Computed values

crystal	space group	case	functional	volume change on inserting one Ne atom [Å^3]	change in the cell's net magnetic moment due to a single neon interstitial [μB]
Cu7Si (copper silicide)	Fm-3m	neon interstitial defect (Ne_i)	r2SCAN	24.6	0.00